{"compound": "Cu3SbTe4", "space_group": "I-42m, #121", "method": "r2SCAN", "volume [Å3/atom]": 27.9}
{"compound": "LiRbH2I4", "space_group": "I222, #23", "method": "MACE-MPA-0 (machine-learned potential)", "volume [Å3/atom]": 36.4}